Compound  Space group  Method  DFT-RPBE adsorption energy Ead of molecularly adsorbed N2 [eV]
(10-10)-oriented hexagonal CaGa2P2 surface  P6_3/mmc, no. 194  RPBE  -0.09